MACE-MPA-0 (machine-learned potential) gives Ba₂HgIn (space group Immm) a shear modulus (Hill average) of 16.50 GPa, a Young's modulus (Hill average) of 40.79 GPa, an elastic constant C11 of 42.45 GPa, an elastic constant C12 of 17.36 GPa, an elastic constant C44 of 19.83 GPa and a Poisson's ratio (Hill average) of 0.236.